Calculated properties

LaNa₂O₆I (space group R-3), N at the O position (N_O), 1 in 18 by HSE06 -> ΔE_sub 5.0 eV
SnMg₇ (space group I4/mmm), Al at the Sn position (Al_Sn), 1 in 9 by TPSS (remark: doubtful: it includes the strain energy of another functional's geometry) -> ΔE_sub 0.7 eV
Pb₄SSe₂Te (space group Cmmm), As at the Se position (As_Se), 1 in 8 by r2SCAN-L (remark: doubtful: it includes the strain energy of another functional's geometry) -> ΔE_sub 1.8 eV
Zr2CrZn (space group P4/mmm), Fe substituting for Cr, 1 in 8 by r2SCAN -> ΔE_sub -2.8 eV
InTi₂N MAX phase, Mg at the Ti position (Mg_Ti), 1 in 16 by r2SCAN -> ΔE_sub 1.4 eV
Cu₄Ni₃Co (space group P4mm), Cd at the Cu position (Cd_Cu) (site 2 of 3), 1 in 16 by vdW-DF-cx (remark: doubtful: it includes the strain energy of another functional's geometry) -> ΔE_sub 0.5 eV
Ir2CoNiAl4 (space group P4/mmm), Fe substituting for Ni, 1 in 4 by MACE-MPA-0 (machine-learned potential) -> ΔE_sub 0.5 eV
orthorhombic tungsten diphosphide, Zn at the W position (Zn_W), 1 in 12 by PET-OMat-S (machine-learned potential) -> ΔE_sub 2.4 eV